Calculated properties

Q: What does DFT-PBE give for copper chromium vanadium sulfide (CuCr4VS8) (space group F-43m) (-3% biaxial strain in the (001) plane) (remark: not the ground state)?
A: The volume is 17.1 Å³ per atom.

Task: estimate the MACE-MPA-0+D3(BJ) (machine-learned potential) result for BN (boron nitride) (space group F-43m) (-2.4% biaxial strain in the (001) plane, other dimensions held).
Answer: energy relative to the unstrained cell 16.18 meV/atom and mean in-plane stress, positive in tension -18.85 GPa

Q: What does DFT-PBE give for scandium gallium aluminum nitride (Sc2GaAlN4) (space group R3m) (at 3 GPa)?
A: The hole mass (harmonic mean over directions) is 0.659 m_e.

Task: estimate the DFT-PBEsol result for CuAu-ordered Ga2PAs (space group P-4m2).
Answer: lowest optical phonon at the zone centre (negative if imaginary) 85.23 cm⁻¹

Q: What does revPBE give for Mg4S3Te (space group Cm)?
A: The electron effective mass is 0.26 electron masses.

Q: What does mBJ give for HgZnPI (space group Pmm2) (+1% biaxial strain in the (001) plane) (remark: doubtful)?
A: The hole mass (harmonic mean over directions) is 2.424 m_e.

Q: What does DFT-r2SCAN give for cubic perovskite potassium trifluoronickelate (space group Pm-3m) (remark: not the ground state)?
A: The volume is 12.9 Å³ per atom.

Task: estimate the DFT-PBE result for DyGaO3 (dysprosium orthogallate) (space group R3c).
Answer: formation energy -2.53 eV per atom

Q: What does DFT-PBE give for Ge3HfO8 (space group Immm) (+1.5% uniaxial strain along [010])?
A: The theoretical band gap is 1.63 eV.

Q: What does DFT-PBEsol give for ruthenium cobalt nickel silicide (RuCoNiSi6) (space group I4mm) (at 6 GPa)?
A: The change in volume is -3.100 %.

Task: estimate the PBE+D3(BJ) result for LaLuAl2O6 (space group P-3m1).
Answer: electron effective mass 0.39 electron masses

Task: estimate the PET-OMat-S (machine-learned potential) result for PtHf4C4Sn (space group P3m1).
Answer: bulk modulus 126 GPa

Q: What does DFT-PBEsol give for Cd2SSe (space group R3m) (+1% biaxial strain in the (0001) plane)?
A: The lowest optical phonon at the zone centre (negative if imaginary) is 38.39 cm⁻¹.

Task: estimate the DFT-PBE result for tantalum niobium antimonide (TaNbSb2) (space group C2).
Answer: formation energy -0.06 eV per atom

Q: What does DFT (LDA) give for TaGa3 intermetallic (space group I4/mmm)?
A: The theoretical band gap is 0.00 eV.

Task: estimate the DFT (LDA) result for magnesium mercury oxide (MgHg7O8) (space group P3m1) (remark: doubtful: it includes the strain energy of another functional's geometry).
Answer: formation energy -0.66 eV per atom

Task: estimate the HSE06@PBE result for rutile hafnium dioxide (space group P4_2/mnm).
Answer: theoretical smallest direct gap 5.733 eV
When HfO2 (phase not stated) is measured, the smallest direct gap is 5.9 eV.

Task: estimate the PET-OMat-S+D3(BJ) (machine-learned potential) result for GaAlSb2 (space group Cm).
Answer: lowest optical phonon at the zone centre (negative if imaginary) 42.35 cm⁻¹

Task: estimate the PET-MAD-S 1.6 (machine-learned potential) result for Zn2Hg4S3Te3 (space group P3m1).
Answer: lowest optical phonon at the zone centre (negative if imaginary) 15.08 cm⁻¹

Q: What does WC give for RuIrSi4 (space group R-3m)?
A: The density of states within about 0.2 eV of the Fermi level is 0.552 states/eV per atom.

Task: estimate the DFT-PBEsol result for InGaAsSb (space group P3m1) (on the lattice of InGaPSb).
Answer: mean distance to the nearest neighbour 2.548 Å and mean distance from the As site to its 4 nearest neighbours 2.548 Å

Task: estimate the DFT-PBEsol result for GeGa2Te4 (space group I-4m2) (at 4 GPa).
Answer: theoretical band gap 0.00 eV

Task: estimate the DFT-PBE result for Fe2O3 (iron sesquioxide) (space group R-3c) (+2% uniaxial strain along [11-20]).
Answer: lattice constant a 4.767 Å, lattice constant c 13.26 Å, density 6.006 g/cm³, mean distance to the nearest neighbour 1.894 Å, shortest distance from O to its first shell of neighbours 1.890 Å and longest distance from O to its first shell of neighbours 1.972 Å
Experiment gives unstrained Fe2O3 (hematite, R-3c) a = 5.035 Å (powder, natural sample, XRD Rietveld refinement) and a density of 5.27 g/cm³ (X-ray).

Q: What does DFT-HSE06 give for magnesium zinc oxide (Mg2ZnO3) (space group P3m1) (P3m1 order with 33% unlike pairs)?
A: The theoretical smallest direct gap is 3.747 eV.